Calculated properties

formula; case; method; remark; average tilt of the tails away from the perpendicular to the surface [deg]
bare RuAl(110) surface; ordered monolayer of the amine C4H11N (R-NH2 → RNH2*, R = butyl), Γ = 3.19 molecules nm⁻², 2/cell; rev-vdW-DF2; "this kind of calculation missed its lab check; r2SCAN+rVV10's magnetism here may be an artefact; such tilts were far too large"; 60
bare Ag(111); ordered monolayer of the phosphonic acid C8H19O3P (R-PO(OH)2 → RPO3* + H2, R = octyl), 3.97 molecules per nm², 2 per cell; rev-vdW-DF2; "this kind of calculation missed its lab check; such tilts were far too large"; 45.5